La$_{6}$YS$_{8}$ (I4/mmm), neutral Y interstitial ($\mathrm{Y_{i}}$), 30-atom supercell | r2SCAN | near-Fermi-level density of states (DOS, window half-width ≈ 0.4 eV) 0.493 states/eV per atom
HfZr3Se6Te2 (P3m1), Sb substituting for Se (site 2 of 6), 1 in 24 | r2SCAN+D3(BJ) | near-Fermi-level density of states (DOS, window half-width ≈ 0.4 eV) 0.184 states/eV per atom
CoNi3Si8 (Cmmm), neutral Si interstitial, 24-atom cell | r2SCAN | near-Fermi-level density of states (DOS, window half-width ≈ 0.4 eV) 0.268 states/eV per atom
ZrTi$_{3}$N$_{4}$ (Cmmm), O substituting for N (ON) (next to 5 Ti and 1 Zr), O doping level: 12.5% | PBEsol | near-Fermi-level density of states (DOS, window half-width ≈ 0.4 eV) 0.380 states/eV per atom
Mg$_{7}$Y$_{3}$Ru (P6$_{3}$/mmc) | r2SCAN+SOC | near-Fermi-level density of states (DOS, window half-width ≈ 0.4 eV) 0.600 states/eV per atom
Hf$_{3}$ZrN$_{2}$ (C2/m), F substituting for N (FN) (next to 4 Hf and 2 Zr), site fraction 1/12 | HSE06 | near-Fermi-level density of states (DOS, window half-width ≈ 0.4 eV) 0.451 states/eV per atom
TiNb$_{5}$Mo$_{6}$ (Immm), neutral Nb monovacancy (VNb) (site 2 of 3), 24-atom supercell | HSE06 | near-Fermi-level density of states (DOS, window half-width ≈ 0.4 eV) 0.780 states/eV per atom
MgNi$_{4}$As$_{2}$ (P4$_{2}$/mnm) | r2SCAN | near-Fermi-level density of states (DOS, window half-width ≈ 0.4 eV) 0.591 states/eV per atom